First-principles data

When thermal ALD of Ru on Ru(0001) from Ru(C6H6)(tmm), then CH3CH2I, then H2 (doses: 10 Pa for 2 s then 100 Pa for 10 s then 100 Pa for 10 s, with 5 s purges, tmm: trimethylenemethane) is calculated with a mean-field microkinetic model on r2SCAN+rVV10//rev-vdW-DF2 (worse than guessing on published processes) (remark: this model missed its lab check; the model has no sink for the precursor's carbon, so any that stays limits growth; no growth of Ru, with solid C favoured; that may be false, as this functional puts deposition too far uphill; not yet steady), the net growth per cycle (GPC) of Ru at 100 °C is 0.0056 atoms/nm².